Computed values

r2SCAN gives an O atom (bonded to 1 In and 2 Zn; 3.57 Å from the defect) at an O vacancy holding one H (charge -1; as H on metal; the missing O was bonded to 1 In, 1 Ga and 1 Zn; nearest metals In at 2.0 Å, Zn at 2.0 Å, Ga at 2.0 Å, Ga at 3.0 Å and Zn at 3.7 Å) in low-density non-crystalline InGaZnO4 (mass density 4.75 g/cm³) (remark: such values missed their lab check; a learned potential made the glass; it may ionize in a larger cell; metals trap two of the electrons, and in HSE06 such forms are almost never as stable as charge +1) a ¹⁷O quadrupolar coupling constant C_Q of 5.63 MHz and an asymmetry η_Q of the quadrupole coupling tensor of 0.36.